First-principles data

## cubic HfPtCuIn in F-43m, no. 216
HSE06 results
formation energy: -0.71 eV per atom